Calculated properties

Formula  Symmetry  Theory  Result
PdFr2Cl6  No. 225  r2SCAN+rVV10  energy above the ground-state hull 0.0 meV atom⁻¹; density ρ 4.65 g cm⁻³; energy of formation including the spin-orbit interaction -1.496 eV per atom
NiBF5  No. 15  r2SCAN+U  energy above the ground-state hull 0.0 meV atom⁻¹; density ρ 3.37 g cm⁻³
CoCu2Ba2O2S2  No. 139  r²SCAN  energy above the ground-state hull 90 meV atom⁻¹; atomization energy per atom 4.67 eV per atom; density ρ 5.95 g cm⁻³
VAgCs2S4  No. 70  r2SCAN+rVV10  energy above the ground-state hull 0.0 meV atom⁻¹; atomization energy per atom 3.91 eV per atom; density ρ 3.79 g cm⁻³
Y3O4Br  No. 63  r²SCAN  energy above the ground-state hull 0.0 meV atom⁻¹; atomization energy per atom 6.76 eV per atom; density ρ 4.93 g cm⁻³
NiMgYbH4  No. 198  r²SCAN  energy above the ground-state hull 24 meV atom⁻¹; atomization energy per atom 2.99 eV per atom; density ρ 5.99 g cm⁻³; energy of formation including the spin-orbit interaction -0.451 eV per atom
BaCoTeO6  C2  r2SCAN+U  energy above the ground-state hull 3 meV atom⁻¹; density ρ 5.38 g cm⁻³; energy of formation including the spin-orbit interaction -1.693 eV per atom
PdAg2F4  No. 139  r²SCAN  energy above the ground-state hull 39 meV atom⁻¹; atomization energy per atom 3.16 eV per atom; density ρ 6.30 g cm⁻³